| compound | system | theory | remark | relaxation energy (charge +2, from the geometry of charge +1) [eV] |
|---|---|---|---|---|
| 4H-SiC | phosphorus–hydrogen complex (P$_\text{Si}$–H$_\text{i}$), on the quasi-cubic site of Si, net spin 0 μB at charge +2 and 1 μB at charge +1, in a metastable form at charge +1 | HSE06 hybrid DFT | one charge is never the lowest (negative U); it has rearranged away from the named sites; the pair isn't bound at some charges; such values missed their lab check | 0.81 |